Calculated properties

| Crystal | Space group | Method | Result |
|---|---|---|---|
| KC3O5N4H | P-1 | r²SCAN | theoretical minimum direct energy gap 2.97 eV |
| Pb₄Sr₅ | Pnma | r²SCAN | V/N 37.6 Å³/atom |
| GeMoSc | P4/nmm | r²SCAN | main component Vzz of the EFG tensor at Sc -1.67 ×10²¹ V/m²; (Vxx − Vyy)/Vzz at the Sc site 0.00; size of the Sc NMR quadrupolar coupling CQ 8.86 MHz; Sc NQR frequency ν_NQR (highest line) 1.90 MHz; main component Vzz of the EFG tensor at Ge -2.49 ×10²¹ V/m²; (Vxx − Vyy)/Vzz at the Ge site 0.00 |
| CoGa₄RhY₂ | Amm2 | r²SCAN | average QTAIM charge of Y 1.66 e; average QTAIM charge of Co -0.72 e; average QTAIM charge of Rh -1.31 e; average QTAIM charge of Ga -0.32 e |